DFT results

p(2×2)-reconstructed Si(100) slab (initially adsorbate-free, tilted dimers) with H added at a surface density of 3.4 nm⁻², recoil ejection of SiH from the surface, kick along the outward normal to the group SiH as a whole, which has 3 Si-Si bonds to the surface and whose Si lies 1.39 Å below the highest atom, 1.18 nm² cell at 0 K by PBEsol on r2SCAN geometries (remark: the same calculation in r2SCAN missed its lab check on differences between elements' cohesive energies) => energy cost of removing a neutral SiH group with both fragment and surface held rigid 6.98 eV